Simulation summary

Task: estimate the DFT (r2SCAN) result for O diffusion along the Σ7 (21-30)[0001] symmetric tilt grain boundary in hcp Ru (remark: this method missed its lab check).
Answer: segregation energy from its most stable site in bulk Ru (negative if bound) -2.04 eV